TaNbPd (space group P4/nmm), (100) surface, 4.9 Å film by GGA-PBEsol → workfunction 4.04 eV
La3Pt7Ag2 (space group C2/m, monoclinic), neutral antisite platinum on the silver sublattice (Pt_Ag), 36-atom cell, from the pure elements by GGA-PBEsol → formation enthalpy -0.98 eV
La6Rh10Pt2Ga3As9 (space group P2, monoclinic), far pair by BEEF-vdW (remark: doubtful: it includes the strain energy of another functional's geometry) → pair binding energy (negative = bound) -0.387 eV
Ag2Cr2SiS6 (space group C2/m), (010) surface, 15.4 Å film by WC (remark: not the ground state; doubtful: it includes the strain energy of another functional's geometry) → γ_surf 0.79 J/m^2
MgHfZn11 (space group P-1, triclinic), aluminum substitutional on zinc (Al_Zn) (next to 10 Zn), 1 in 22 by r²SCAN → DOS within ~0.4 eV of EF 0.216 states/eV per atom
Y6SbTe3S2 (space group C2/m, monoclinic), (010) facet, 18.5 Å film by HISS → calculated electronic band gap 0.00 eV
BaScAu (space group P4/nmm), (100) surface, 12.0 Å film by r²SCAN → DOS within ~0.2 eV of EF 1.347 states/eV per atom
antiferrodistortive SrTiO3, rhenium substitutional on titanium (Re_Ti), 1 in 8 by r²SCAN (remark: doubtful) → substitutional energy 5.52 eV
Sr3ScTa2O9 (space group P-3m1, trigonal) by GGA-PBEsol → DOS within ~0.4 eV of EF 0.183 states/eV per atom
PdAuAl4, slab model of the (101) surface, about 14 Å thick ({111} on the underlying cubic axes), with In for the outermost Al by HISS → calculated electronic band gap 0.00 eV
MgPtPdAg (space group Pmmm), neutral Mg-on-Pt antisite, 32-atom cell, from the pure elements by GGA-PBEsol → formation enthalpy -0.37 eV
PbSn4S5 (space group I4), neutral S vacancy (next to 1 Pb and 5 Sn), 30-atom cell by r²SCAN → average outward relaxation of the first-neighbor shell around the defect -0.167 Å
Ba2ScPd4Sb3 (space group C222), Rb substituting for Ba, 1 in 6 by HSE06 → substitutional energy 2.05 eV
Ga4P2AsSb (space group Pm, monoclinic), tin substitutional on arsenic (Sn_As), 1 in 4 by GGA-PBEsol (remark: doubtful) → substitutional energy 1.20 eV
Ta2Mo2CN (space group P-3m1), B substituting for C, 1 in 4 by HSE06 → DOS within ~0.4 eV of EF 0.421 states/eV per atom
YbMgSn (space group P31m), neutral Yb vacancy, 27-atom cell by HSE06 → calculated highest occupied to lowest unoccupied eigenvalue gap 0.000 eV
Sc4AsTe3 (space group Cmmm, orthorhombic), nickel substitutional on arsenic (Ni_As), 1 in 4 by LDA (remark: doubtful: it includes the strain energy of another functional's geometry) → substitutional energy 2.57 eV
MgSc3Au2 (space group P4/mmm, tetragonal), (101) facet, 13.0 Å film by r²SCAN → workfunction 3.68 eV
Ba3Sr2Sb3 (space group P63/mcm, hexagonal) by SOGGA11 → DOS within ~0.4 eV of EF 0.475 states/eV per atom
Pt2Ni (space group I41/amd, tetragonal), (001) facet, 22.8 Å film by MS-B86bl → magnetic moment 0.24 μ_B/atom
Hf6AuAs2 (space group P-62m, hexagonal) by HSE06 → DOS within ~0.2 eV of EF 0.437 states/eV per atom
La2Y4Sn3O2 (space group I4/mmm, tetragonal), neutral oxygen vacancy (V_O), 33-atom cell, from the pure elements by r2SCAN+D3(BJ)-ATM → formation enthalpy 7.01 eV
VTe2H (space group R3m, rhombohedral), freestanding sheet, 3 layers by rVV10 → reciprocal of the direction-averaged inverse hole effective mass 0.356 mₑ
Ru2RhCoAl4 (space group R-3m, rhombohedral), neutral cobalt vacancy (V_Co), 32-atom cell by r2SCAN+rVV10 → DOS within ~0.4 eV of EF 0.388 states/eV per atom